{"formula": "RbK3Au2Sb2", "sg": "Pm", "case": "gold-197 Mössbauer spectra", "xc": "r2SCAN+rVV10", "quadrupole splitting (Au) [mm/s]": -5.12, "field gradient Vzz (Au) [×10²¹ V/m²]": -48.3, "field gradient's asymmetry (Au)": 0.03}
{"formula": "NiPd6Sb", "sg": "C2/m", "xc": "r2SCAN + spin-orbit coupling", "magnetic anisotropy constant [MJ/m³]": 0.25, "magnetic anisotropy energy [meV per magnetic atom]": 0.19}
{"formula": "K2NpSnCl8", "sg": "P2/m", "xc": "r2SCAN+rVV10", "nearest neighbours (Np–Cl) [Å]": 2.59, "nearest neighbours (Sn–Cl) [Å]": 2.68, "nearest neighbours (K–Cl) [Å]": 2.98}
{"formula": "BiCr2IrO8", "sg": "Cmmm", "xc": "r2SCAN+U", "states at Fermi level with spin-orbit coupling [per eV per atom]": 0.07}
{"formula": "rhombohedral LaAlO3", "sg": "R-3c", "case": "N_{O} center", "xc": "HSE06", "remark": "shallow levels aren't counted", "highest stable charge [e]": 4, "lowest stable charge [e]": -1}
{"formula": "L10 MnGa", "sg": "P4/mmm", "case": "neutral Va_{Ga} center, Ga-rich", "xc": "r²SCAN", "remark": "ends as Mn on Ga's site, 4.8 Å from a vacancy of Mn", "formation energy [eV]": 1.4}
{"formula": "VSbO5", "sg": "C2/c", "case": "at 300 K", "xc": "r²SCAN", "median free path (heat carriers) [nm]": 15, "median speed (heat carriers) [km/s]": 2.9, "median lifetime (heat carriers) [ps]": 5.2}
{"formula": "LiIrGe", "sg": "P4/nmm", "xc": "r²SCAN", "field gradient Vzz (Ir) [×10²¹ V/m²]": 23.3, "field gradient's asymmetry (Ir)": 0.00}
{"formula": "Zr3NiIr2InGa2", "sg": "Amm2", "case": "iridium-193 Mössbauer spectra", "xc": "r²SCAN", "quadrupole splitting (Ir) [mm/s]": 6.47, "field gradient Vzz (Ir) [×10²¹ V/m²]": 41.8, "field gradient's asymmetry (Ir)": 0.14}
{"formula": "wurtz-kesterite Cu2ZnSiS4", "case": "Va_{Si} center", "xc": "HSE06", "transition level above valence band (0/-1) [eV]": 0.99, "transition level below conduction band (0/-1) [eV]": 2.06}
{"formula": "Ba4MgSbO8", "sg": "Cmmm", "xc": "r²SCAN", "states at the Fermi level per eV per atom of its element (Ba 5d)": 0.055, "states at the Fermi level per eV per atom of its element (Sb 5s)": 0.00, "states at the Fermi level per eV per atom of its element (Sb 5p)": 0.003, "states at the Fermi level per eV per atom of its element (O 2p)": 0.47}
{"formula": "NaCeF4", "sg": "I41/amd", "xc": "r2SCAN+U shifted to the HSE06 gap", "refractive index at long wavelengths": 1.46, "electronic permittivity": 2.14, "refractive index at 589 nm": 1.47, "birefringence at long wavelengths": 0.014, "birefringence at 589 nm": 0.015, "Abbe number": 97}